Formula, Space group, Case, Functional, Remark, Result
monoclinic Rh₅Cu, No. 12, "(110) slab, 10.2 Å slab", DFT-HSE06, -, density of states within about 0.2 eV of the Fermi level 0.923 states/eV per atom
tetragonal HfPdCu, No. 123, "(110) slab, 9.5 Å slab", DFT (LDA), -, density of states within about 0.2 eV of the Fermi level 0.541 states/eV per atom
orthorhombic GaAlNAs, No. 31, -, DFT-PBEsol, -, density of states within about 0.2 eV of the Fermi level 0.078 states/eV per atom; shear modulus (Hill average) 59.39 GPa; Young's modulus (Hill average) 150.7 GPa; Poisson's ratio (Hill average) 0.269; Vickers hardness (empirical estimate) 8.968 GPa; longitudinal speed of sound in a polycrystal 6.141 km/s
YNiZn3, P21/m, "(010) surface, 4.0 Å film", DFT-HSE06, -, density of states within about 0.2 eV of the Fermi level 0.426 states/eV per atom
BaCa2Mg, P4/mmm, "(110) surface, 8.3 Å film", WC, -, density of states within about 0.2 eV of the Fermi level 1.297 states/eV per atom
tetragonal NpOSe, No. 129, "(100) slab, 9.5 Å slab", DFT-r2SCAN, doubtful, density of states within about 0.2 eV of the Fermi level 0.384 states/eV per atom; spin polarisation near the Fermi level 100 %
Co5Pd3, P3m1, "(11-20) surface, 6.5 Å film", DFT-PBEsol, -, density of states within about 0.2 eV of the Fermi level 1.140 states/eV per atom; spin polarisation near the Fermi level -71.64 %; largest spin moment on one atom 1.992 μB
trigonal BaSr₂Ca₄, No. 156, "(11-20) slab, 8.0 Å slab", DFT-HSE06, doubtful, density of states within about 0.2 eV of the Fermi level 1.067 states/eV per atom
TiIn, -, "(001) film, about 10 Å thick ({10-10} on the underlying hexagonal axes), with Au for the outermost In", DFT-r2SCAN, -, density of states within about 0.2 eV of the Fermi level 0.887 states/eV per atom; spin polarisation near the Fermi level 28.20 %; largest spin moment on one atom 1.472 μB
orthorhombic CaMgPd, No. 62, "(010) slab, 8.6 Å slab", r²SCAN+SOC, doubtful, density of states within about 0.2 eV of the Fermi level 0.454 states/eV per atom
monoclinic Ir₂O₂F₃, No. 15, "(001) slab, 8.1 Å slab", DFT-r2SCAN, -, density of states within about 0.2 eV of the Fermi level 0.389 states/eV per atom
tetragonal Ag₇Cu₃, No. 123, "(110) slab, 4.0 Å slab", DFT-HSE06, -, density of states within about 0.2 eV of the Fermi level 0.247 states/eV per atom